When the (010) surface of Sc6GeS5 in C2/m (5.5 Å film) is calculated with HSE06, the workfunction is 2.6 eV.